- AuTi2Mg (space group Pmmm): r²SCAN mean atomic volume 17.2 Å3/atom